Within PBE+D3(BJ), an isolated sheet of BiSbSe3 (R3m, No. 160) (thickness of 3 layers) (remark: doubtful) is found to have a valence band maximum below the vacuum level of 5.25 eV. Within DFT-PBEsol, the (010) facet of Al2GaSb3 (Cm, No. 8) (13.0 Å slab) is found to have a valence band maximum below the vacuum level of 4.74 eV.